Computed values

scalar-relativistic r2SCAN gives a pair of neutral Co and Sb atoms in vacuum (lowest electronic state found, classical scattering, repulsive part of the potential, Co projectile on a stationary Sb target, lab-frame energy) (remark: not checked against measurements) a nuclear stopping cross section at 148 eV of 285 eV Å², a nuclear stopping cross section at 445 eV of 544 eV Å², a nuclear stopping cross section at 1484 eV of 973 eV Å² and a nuclear stopping cross section at 4452 eV of 1560 eV Å².